Compound; Space group; Case; Functional; Remark; Result
15R-zinc sulfide; -; +4.5% biaxial strain in the (0001) plane; PET-MAD-S 1.6 (machine-learned potential); -; "E_strained − E_unstrained 35.35 meV atom⁻¹; mean in-plane normal stress in the tension-positive convention 6.038 GPa"
As1 Ga3 In1 P3; R3m; -1.5% biaxial strain in the (0001) plane; MS0; doubtful: the differences between the cells may be largely numerical noise or rounding; E_strained − E_unstrained 4.077 meV atom⁻¹
orthorhombic silicon disulfide; -; -1.5% uniaxial strain along [100]; PBEsol+D3(BJ); doubtful: it relaxed to a cell whose proportions differ from the given one's by over 8%; "E_strained − E_unstrained 0.128 meV atom⁻¹; σ (uniaxial, tension positive) -0.073 GPa"
ordered In0.8Al0.2N; Imm2; -1.2% uniaxial strain along [010]; r2SCAN meta-GGA; -; "E_strained − E_unstrained 1.205 meV atom⁻¹; σ (uniaxial, tension positive) -2.241 GPa"
SrPdH6; R-3m; -0.75% uniaxial strain along [0001]; OFR2; -; "E_strained − E_unstrained 0.134 meV atom⁻¹; σ (uniaxial, tension positive) -0.406 GPa"
SrIr2O6; P-31m; +5.4% shear strain between [11-20] and [1-100]; r2SCAN meta-GGA; doubtful; "E_strained − E_unstrained 5.141 meV atom⁻¹; τ 2.189 GPa"
ordered Sn0.25Ge0.75; R3m; +1% biaxial strain in the (0001) plane, other dimensions held; SevenNet-l3i5 (machine-learned potential); -; "E_strained − E_unstrained 1.917 meV atom⁻¹; mean in-plane normal stress in the tension-positive convention 1.143 GPa"
CuGaC4N4; P-43m; +1.5% uniaxial strain along [111]; r2SCAN meta-GGA; -; "E_strained − E_unstrained 0.226 meV atom⁻¹; σ (uniaxial, tension positive) 0.250 GPa"
Ag3 Ca1 Ga2; Cmmm; -2% biaxial strain in the (001) plane; HISS; doubtful; E_strained − E_unstrained 7.019 meV atom⁻¹
sodium; Im-3m; -0.75% biaxial strain in the (111) plane; MACE-MPA-0 (machine-learned potential); -; "E_strained − E_unstrained 0.221 meV atom⁻¹; mean in-plane normal stress in the tension-positive convention -0.129 GPa"
In3 Sb1 Se2; I4/mmm; +1.6% uniaxial strain along [110]; MACE-MPA-0 (machine-learned potential); -; "E_strained − E_unstrained 1.479 meV atom⁻¹; σ (uniaxial, tension positive) 1.068 GPa"
Br1 Cl4 I1 Rb2 Se1; I4mm; +1.2% biaxial strain in the (110) plane; SCAN+rVV10; -; "E_strained − E_unstrained 0.454 meV atom⁻¹; mean in-plane normal stress in the tension-positive convention 0.260 GPa"